formula & case & functional & result \\
\hline
gas-phase ligand-exchange reaction TiF$_4$ + SnCl$_4$ → TiClF$_3$ + SnCl$_3$F & - & ωB97X-D3(BJ) & interatomic distance R(Ti-Cl) of the newly created bond in the first product 2.17 Å; Mayer bond order of the new Ti-Cl bond in the first product 1.12; charge on Ti in the first product from Hirshfeld population analysis 0.74 e; distance between the newly bonded Sn and F atoms in the second product 1.89 Å; Mayer bond order between the newly bonded Sn and F atoms in the second product 0.87; Hirshfeld charge of the tin atom in the second product 0.65 e \\
saddle point for the gas-phase TiCl$_3$F + HF → TiCl$_2$F$_2$ + HCl protonolysis reaction & singlet reaction channel & ωB97X-D3(BJ) & breaking Ti–Cl bond length 2.51 Å; MBO of the breaking Ti–Cl bond 0.62; breaking H–F bond length 1.17 Å; MBO of the breaking H–F bond 0.41; distance between the Ti and F atoms of the bond being made 1.98 Å; forming-bond Ti-F Mayer BO 0.51 \\